With DFT-r2SCAN, we obtain for IrPd2Al8 (space group C2/m) a lightness in the CIE L*a*b* color space of 79, a colour parameter a* of 2, a CIELAB b* of 1 and a CIELAB chroma C* of 2.

With DFT-r2SCAN, we obtain for LaRhCu (space group Imma, #74) a nearest-neighbour Cu–Cu distance of 2.44 angstrom, a Rh–Cu nearest-neighbor distance of 2.72 angstrom and a La–Rh nearest-neighbor distance of 2.98 angstrom.

Calculations on GdHfF7 (space group P21, #4) with DFT-r2SCAN yield a Bader partial charge averaged over Gd sites of 2.41 e, a Bader partial charge averaged over Hf sites of 2.94 e and a Bader partial charge averaged over F sites of -0.76 e.

With DFT-r2SCAN, we obtain for Sr2MgAg4Ge3 (space group P-4m2, #115) a mean atomic volume of 22 A^3/atom.

With r2SCAN+SOC, we obtain for Zr2CoCu (space group Fm-3m, #225) a spin-only saturation magnetization μ₀M_s of 0.05 T.

With DFT-HSE06, we obtain for rubidium pentasulfide (Rb2S5) (space group P212121, #19) a calculated bandgap energy of 2.7 eV.

With DFT-r2SCAN, we obtain for NdOs2B2 (space group Fddd, #70) a Drude plasma energy ħΩ_p of 2.81 eV, a vF,rms of 3.64 ×10⁵ m/s, a λ × ρ0 of 25.1 ×10⁻¹⁶ Ω m², a minimum plasma frequency of 1.96 eV, a ħω_p (max) of 3.18 eV and a resistivity scaling figure of merit ρλ for the best axis of 20.9 ×10⁻¹⁶ Ω m².

Calculations on CrRuRhSi (space group F-43m, #216) with DFT-r2SCAN yield a Drude plasma energy ħΩ_p of 1.47 eV, a vF,rms of 1.01 ×10⁵ m/s and a λ × ρ0 of 27.2 ×10⁻¹⁶ Ω m².

With DFT-r2SCAN, we obtain for AgZn8Ga2 (space group C2/m, #12) a N(EF) of 0.21 per eV per atom.

With DFT-r2SCAN, we obtain for SrIrGeSi2 (space group I4mm) an elastic stiffness constant C11 of 159 GPa, an elastic stiffness constant C12 of 74.2 GPa, an elastic stiffness constant C13 of 77.5 GPa, an elastic stiffness constant C33 of 192 GPa, an elastic stiffness constant C44 of 53.7 GPa and an elastic stiffness constant C66 of 55.6 GPa.

With r2SCAN+rVV10, we obtain for C16H19NO (space group P-1, #2) a Bader partial charge averaged over C sites of 0.10 e, a Bader partial charge averaged over H sites of 0.06 e, a Bader partial charge averaged over O sites of -1.25 e and a Bader partial charge averaged over N sites of -1.32 e.

With r2SCAN+rVV10 shifted to the HSE06 gap, we obtain for CuAsTeSe (space group R3m, #160) a calculated optical absorption onset relative to Eg of 0.27 eV, a direct absorption onset at α = 10 μm⁻¹ of 1.07 eV, a direct contribution to the absorption coefficient at 589 nm of 52 per μm and a theoretical maximum power conversion efficiency of a 0.5 μm thick solar cell from direct absorption of 16.0 %.

Calculations on MgCrF5 (space group P21/c, #14) with r2SCAN+U yield a Bader partial charge averaged over Mg sites of 1.81 e, a Bader partial charge averaged over Cr sites of 2.09 e and a Bader partial charge averaged over F sites of -0.78 e.

With DFT-r2SCAN, we obtain for TaNb2O7F (space group Cmmm, #65) a mh* (∥ c) of 1.4 m_e, a hole effective mass along the a axis of 2.4 m_e and a hole effective mass along b of 5.8 m_e.

With DFT-r2SCAN, we obtain for Rh3P2 (space group P-4m2, #115) a Drude plasma energy ħΩ_p of 3.71 eV, a vF,rms of 4.07 ×10⁵ m/s, a λ × ρ0 of 15.4 ×10⁻¹⁶ Ω m², a minimum plasma frequency of 3.48 eV, a ħω_p (max) of 4.14 eV and a resistivity scaling figure of merit ρλ for the best axis of 13.5 ×10⁻¹⁶ Ω m².

Calculations on YRuRh (space group Imma, #74) with DFT-r2SCAN yield a partial DOS of Y 4d states at EF per eV and Y atom of 0.29, a partial DOS of Ru 4d states at EF per eV and Ru atom of 1.10 and a partial DOS of Rh 4d states at EF per eV and Rh atom of 0.69.

With DFT-r2SCAN, we obtain for Ag6ZnAl5 (space group C2/m, #12) an ε′(633 nm) of -18 and a dielectric loss factor ε″ at 633 nm wavelength of 20.

With r2SCAN+rVV10, we obtain for Cs4VS4 (space group P42/nmc, #137) a mean atomic volume of 36 A^3/atom.

Calculations on Y2Ni4AsP3 (space group P-4m2, #115) with DFT-r2SCAN yield an elastic stiffness constant C11 of 216 GPa, an elastic stiffness constant C12 of 105 GPa, an elastic stiffness constant C13 of 119 GPa, an elastic stiffness constant C33 of 232 GPa, an elastic stiffness constant C44 of 83.2 GPa and an elastic stiffness constant C66 of 54.0 GPa.

Calculations on Ba3Lu4O9 (space group R32, #155) with DFT-r2SCAN yield a me* of 1.40 m_e.

Calculations on Sc3Pd2Ga4 (space group C2/m, #12) with DFT-r2SCAN yield a mean atomic volume of 17 A^3/atom.

With DFT-HSE06, we obtain for K4CePa3N8 (space group R-3m, #166) a calculated bandgap energy of 0.1 eV.

Calculations on MgIn2Ge (space group P4/mmm, #123) with DFT-r2SCAN yield an ε′(633 nm) of -29 and a dielectric loss factor ε″ at 633 nm wavelength of 23.

With DFT-r2SCAN, we obtain for La3Co2Ga3 (space group C2/m) a shear modulus μ of 31.5 GPa, an elastic modulus (E) of 81.6 GPa, a Poisson's ratio of 0.29, a crystallographic density Dx of 7.06 g/cm3, a bulk modulus −V(∂P/∂V) of 64.1 GPa and a universal elastic anisotropy (AU) of 3.0.

Calculations on KBaAmO4 (space group I4mm) with r2SCAN shifted to the HSE06 gap yield a static index of refraction (electronic only) of 2.00, a high-frequency dielectric constant ε∞ of 3.98, an index of refraction n for 589 nm light of 2.06, a long-wavelength birefringence of 0.104, a 589 nm birefringence of 0.102 and an Abbe number (νd) of 20.

Calculations on HoCd3 (space group Cmcm, #63) with DFT-r2SCAN yield a Ho 5d PDOS per atom integrated over occupied states of 2.8, an occupied Ho 5d band center relative to the Fermi level of -1.69 eV, a Cd 4d PDOS per atom integrated over occupied states of 10 and an occupied Cd 4d band center relative to the Fermi level of -9.12 eV.

Calculations on AgPtO2 (space group C2/m, #12) with DFT-HSE06 yield a calculated bandgap energy of 1.2 eV.

Calculations on Rb2Cu2PdBr6 (space group C2/m, #12) with r2SCAN+rVV10 yield a Rb 4p PDOS per atom integrated over occupied states of 6.0, a VBM-referenced center of mass of the occupied Rb 4p partial DOS of -10.61 eV, a Cu 3d PDOS per atom integrated over occupied states of 9.8, a VBM-referenced center of mass of the occupied Cu 3d partial DOS of -1.06 eV, a Pd 4d PDOS per atom integrated over occupied states of 9.0 and a VBM-referenced center of mass of the occupied Pd 4d partial DOS of -2.54 eV.

With DFT-r2SCAN, we obtain for ZrNbMn4 (space group C2/m, #12) a log-log slope of magnetic moment versus volume of 1.57 and a bulk modulus −V(∂P/∂V) of 91.5 GPa.

Calculations on HoRuSi (space group Pnma, #62) with DFT-r2SCAN yield a Bader partial charge averaged over Ho sites of 1.52 e, a Bader partial charge averaged over Ru sites of -1.24 e and a Bader partial charge averaged over Si sites of -0.28 e.

Calculations on Sc2Ni3Al9 (space group C2/c, #15) with DFT-r2SCAN yield a shear modulus μ of 86.8 GPa, an elastic modulus (E) of 210 GPa, a Poisson's ratio of 0.21, a crystallographic density Dx of 4.07 g/cm3, a bulk modulus −V(∂P/∂V) of 120 GPa and a universal elastic anisotropy (AU) of 0.04.

Calculations on UNi2Sn (space group Fm-3m, #225) with DFT-r2SCAN yield a N(EF) of 1.26 per eV per atom.